Calculated properties

Formula, Space group, Case, Theory, Remark, Electron affinity [eV]
ordered WS₁.₄Se₀.₆, -, 2D sheet, LDA, doubtful, 3.80
(100) NiCs₂Cl₅ surface, "I4mm, tetragonal", t_film = 10.8 Å, r2SCAN, -, 5.90
LiCdBO3, P-1, "(001) surface, 5.5 Å film", HSE06, -, 2.42
SrSeO4, P21/c, "(001) surface, 3.5 Å film", HSE12s, -, 2.34
ordered W₀.₇₅Mo₀.₂₅S₁.₇₅Se₀.₂₅, "Pm, monoclinic", "2D sheet, number of layers: 1", rev-vdW-DF2, doubtful, 4.03
Y2LuScO6, P-6m2, "(11-20) surface, 5.4 Å film", HSEsol+SOC, -, 1.47
Sn2Se3Te, Pmn21, "sheet, 2 layers", r²SCAN+D3(BJ), doubtful, 5.16
(11-20) ordered BaS₀.₂₅Se₀.₇₅ surface, "R-3m, rhombohedral", t_film = 4.6 Å, r2SCAN, -, 1.35
ZrTl₄Se₄, "C2/m, monoclinic", "2D sheet, 2 monolayers", vdW-DF, -, 3.28
CsAuTe, -, "(001) film, about 14 Å thick", HSE12s, -, 2.18
Ga4TeS3, Cm, "sheet, 2 layers", LDA, doubtful, 3.85
W2S3Se, Pc, "sheet, 1 layer", revTPSS, doubtful, 3.54
(0001) hexagonal YH₃O₃ surface, -, t_film = 7.0 Å, HSE06, -, 1.05
LaCN2F, P21/m, "(110) surface, 12.6 Å film", r²SCAN+rVV10, doubtful: the cell isn't fully relaxed, 2.25
(100) ordered In₀.₆Ga₀.₄P surface, "Imm2, orthorhombic", t_film = 8.0 Å, WC, -, 4.07
(100) ZnNaRbS₂ surface, "C2/c, monoclinic", t_film = 10.1 Å, MS1, -, 2.82
(001) RuSeTe surface, "P2₁3, cubic", t_film = 9.2 Å, LAK, -, 4.19
CdHgOSe, Pca21, "(100) surface, 6.7 Å film", r2SCAN, -, 4.74
Ba₂OHI, -, "(100)-cut slab, film thickness ~12 Å, plane indexed on the ordered lattice", HSE06, -, 1.18
(010) TeO₂ surface, "Fdd2, orthorhombic", t_film = 10.6 Å, PBEsol, -, 2.93
Hg3STe2, I-4m2, "(100) surface, 4.5 Å film", r2SCAN, -, 4.15
Sn2S3, -, "neutral Sn vacancy (6-fold site) in a sheet, 30-atom cell", PBEsol+D3(BJ), doubtful, 4.35
(100) delta-TaNO surface, -, t_film = 7.8 Å, r²SCAN+rVV10, -, 4.29
SiTe2, -, sheet, r2SCAN, -, 3.62
RhSbS, P213, "(001) surface, 12.0 Å film", PBEsol, -, 4.62
SnTiHf₂S₈, "C2/m, monoclinic", "2D sheet, number of layers: 1", HISS, -, 5.60
Ga4AlN3P2, C2, "(100) surface, 15.4 Å film", vdW-DF3-opt2, -, 5.04
(11-20) ScYCSe surface, "P6₃mc, hexagonal", t_film = 7.2 Å, r2SCAN, -, 2.70
(001) black orthorhombic PbCsI₃ surface, -, t_film = 8.8 Å, r2SCAN, -, 2.88
(11-20) AlCdSbSe surface, "R3m, rhombohedral", t_film = 19.5 Å, HSE06, -, 3.91
(11-20) Zn₂TlRbSb₂ surface, "P-3m1, trigonal", t_film = 4.5 Å, r2SCAN, -, 2.87
(110) Fr₂Te₃ surface, "Cmc2₁, orthorhombic", t_film = 13.9 Å, rMS-RPBEl, -, 2.76